Simulation summary

We ran DFT (LDA) on ordered TiSi₀.₅Ge₀.₅ (Pmmm) ((001) plane strained biaxially by +3%) (remark: doubtful) and found that its strain energy is 15.84 meV atom⁻¹.
When ordered Ge₀.₄Si₀.₆ (R-3m) is calculated with PET-MAD-S 1.6 (machine-learned potential), the atomic volume is 21.1 A^3/atom.
When O₈Pb₆Si (P6₃mc) is calculated with hybrid DFT (HSE06), the theoretical direct gap Eg,dir is 3.272 eV.
When PTa (P-6m2) is calculated with DFT-PBE, the electronic DOS in a window of about ±0.2 eV centered on the Fermi energy is 0.149 states/eV per atom.